Computed values

r2SCAN+rVV10 run on P6/mmm LaGa2(10-12) on I-42d ZnSnSb2(110) finished: shortest distance across = 2.46 Å, interface dipole = -1.78 eV
r2SCAN+rVV10 run on ThLaTe6 in bilayer form (remark: this method failed a lab check: work of separation) finished: work of separation = 0.369 J/m²
r2SCAN+rVV10 run on NaMgAs(101) with a triclinic HZO(110) [baddeleyite (110)] overlayer finished: work of separation = 1.08 J/m², shortest distance across = 1.93 Å, interface dipole = 0.214 eV
r2SCAN+rVV10 with HSE06 band edges run on bismuth selenide (0001) with a scandium niobate (010) overlayer finished: valence offset (film less substrate) = -2.44 eV, conduction offset (film less substrate) = 2.47 eV